Formula & Space group & System & Theory & Remark & Result \\
\hline
Zn$_{2}$AgSc & Fm$\bar{3}$m & (110) facet, 13.5-Å-thick slab & LDA & doubtful: it includes the strain energy of another functional's geometry & surface formation energy 1.59 J/m^2 \\
SnMnSb$_{2}$O$_{8}$ & Cmmm & neutral O interstitial (O$_\text{i}$), periodic cell with 24 atoms & r²SCAN & not the ground state & mean density of states in a window of roughly ±0.4 eV centred on E$_{F}$ 0.131 states/eV per atom; spin polarization P close to the Fermi level 87.28 %; net spin magnetisation per cell 9.825 μB; maximum spin magnetic moment on a single atom 4.200 μB \\
Zn$_{5}$PdSr$_{2}$ & P2$_{1}$/m & Cu substitutional on Zn (CuZn) (3-fold site), 1 in every 20 substituted & optPBE-vdW & - & mean density of states in a window of roughly ±0.4 eV centred on E$_{F}$ 0.469 states/eV per atom \\
AlSrBa$_{2}$O & P4/mmm & - & MACE-MPA-0 (machine-learned potential) & - & volume 31.4 Å^3/atom \\